Simulation summary

Compound  Space group  Theory  Remark  Energy of formation [eV per atom]
orthorhombic Au3PS4  Pmn21, No. 31  r2SCAN  doubtful: it relaxed to a cell whose proportions differ from the given one's by over 8%  -0.1
Sr3OS2  P-3m1  MS2  doubtful: it includes the strain energy of another functional's geometry  -2.4